Computed values

transition-state theory on rev-vdW-DF2//r²SCAN+rVV10 predicts that the reaction O-H* + SbI3 → O-SbI2* + HI (first ligand exchange) on α-cristobalite SiO₂(101) terminated by 4.9 non-geminal single silanol groups per nm² (surface cell area 1.63 nm²) (remark: r2SCAN+rVV10 missed its lab check on barriers; a higher saddle may lie on the way; the products lie above the transition state) has a log10 of the rate coefficient in s⁻¹ for crossing the barrier out of the adsorbed state at 300 °C of 5.4 and a log10 of the rate coefficient in s⁻¹ for crossing the barrier out of the adsorbed state at 400 °C of 6.3.